DFT results

Within vdW-DF-C09, cesium hexachlorotantalate (CsTaCl<sub>6</sub>) (C2/m, #12) (remark: doubtful: it relaxed to a cell whose proportions differ from the given one's by over 8%) is found to have an effective mass of electrons of 1.20 m_e.
Within r2SCAN+rVV10, SrCF (C2/m, #12) is found to have an effective mass of electrons of 0.85 m_e.
Al<sub>4</sub>Te<sub>3</sub>S<sub>3</sub> (Cm, #8) was studied in DFT (PBEsol) (remark: doubtful), where its effective mass of electrons equals 0.43 m_e.
Within HSE06 hybrid DFT, Ir<sub>2</sub>TaYSb<sub>2</sub> (Pmn2<sub>1</sub>, #31) is found to have an effective mass of electrons of 0.72 m_e.
hafnium germanate (HfGeO<sub>4</sub>) (I4<sub>1</sub>/amd, #141) was studied in DFT (PBEsol), where its effective mass of electrons equals 0.45 m_e.
Zn<sub>2</sub>HgMgSe<sub>4</sub> (I-4, #82) was studied in r2SCAN meta-GGA, where its effective mass of electrons equals 0.12 m_e.
Rb<sub>2</sub>PoBr<sub>6</sub> (Fm-3m, #225) was studied in r2SCAN meta-GGA, where its effective mass of electrons equals 0.43 m_e.
Ga<sub>2</sub>Zn<sub>2</sub>N<sub>2</sub>SO (Pm, #6) was studied in PBEsol+D3(BJ) (remark: doubtful: the gap is so narrow that the bands may be inverted), where its effective mass of electrons equals 0.12 m_e.
Within PBEsol+D3(BJ), Al<sub>2</sub>InP<sub>2</sub>Sb (Imm2, #44) is found to have an effective mass of electrons of 0.14 m_e.
Within r2SCAN meta-GGA, Al<sub>2</sub>In<sub>3</sub>P<sub>3</sub>Sb<sub>2</sub> (Imm2, #44) is found to have an effective mass of electrons of 0.11 m_e.
Within DFT (PBEsol), Mg<sub>6</sub>TeSe<sub>5</sub> (C2/m, #12) (remark: doubtful) is found to have an effective mass of electrons of 0.27 m_e.
Within HSE12s, CdZnSe2 (Pmn21) is found to have an effective mass of electrons of 0.13 m_e.
A sheet of InGeTe3 (P-31m) (1 layer) was studied in SG4 (remark: doubtful), where its effective mass of electrons equals 0.11 m_e.
In4AlGa7P6As6 (P1) was studied in r2SCAN meta-GGA, where its effective mass of electrons equals 0.10 m_e.
Within MS-B86bl, InRhZrMg (F-43m, #216) is found to have an effective mass of electrons of 0.76 m_e.
Within HISS, Zn<sub>2</sub>HgSSe<sub>2</sub> (Imm2, #44) is found to have an effective mass of electrons of 0.13 m_e.
A sheet of HfSnPtSe6 (R3) (3 layers) was studied in HSE06+D3(BJ), where its effective mass of electrons equals 1.36 m_e.
ZnCdMgTe<sub>3</sub> (Cm, #8) was studied in mBEEF, where its effective mass of electrons equals 0.15 m_e.
Within HLE17, Ag<sub>2</sub>SrS<sub>2</sub> (P-3m1, #164) is found to have an effective mass of electrons of 0.25 m_e.
Pb<sub>4</sub>S<sub>2</sub>SeTe (C2/m, #12) was studied in r2SCAN meta-GGA (remark: doubtful), where its effective mass of electrons equals 0.16 m_e.
Within WC, Pb<sub>4</sub>CaS<sub>5</sub> (Immm, #71) is found to have an effective mass of electrons of 0.26 m_e.
Within r2SCAN meta-GGA, K2C4N4IBr (C2/m) is found to have an effective mass of electrons of 1.39 m_e.
InTlF<sub>3</sub> (I4/mmm, #139) was studied in DFT-LDA, where its effective mass of electrons equals 0.78 m_e.
Within r2SCAN+D4+SOC, CuK<sub>2</sub>Rb<sub>3</sub>As<sub>2</sub> (R-3m, #166) is found to have an effective mass of electrons of 0.23 m_e.